BaLa2O4 (space group #63), +1.5% [100] uniaxial strain | r²SCAN0 | calculated energy gap 5.1 eV